1. SiOCH model surface of methylated a-SiO2 (2.8 Si-CH3/nm², 1.4 OH/nm²), isopropoxodimethylaluminium adsorbed, 1.45 nm² cell: r2SCAN+rVV10 (remark: not checked against measurements; one patch of a glass that a learned potential made; the slab may have a lower form) molecular adsorption energy (negative if bound) -1.47 eV
2. the reaction Ru(C6H6)(chd)* → Ru(C6H6)* + chd* on Ru(0001) precovered with 5.0 O per nm², 1.59 nm² cell, chd: 1,3-cyclohexadiene: RPBE//rev-vdW-DF2 (remark: the path may rise further; only an estimate, as no saddle converged; the reactant is unbound in this method, so this means little) activation barrier from the adsorbed reactant 1.39 eV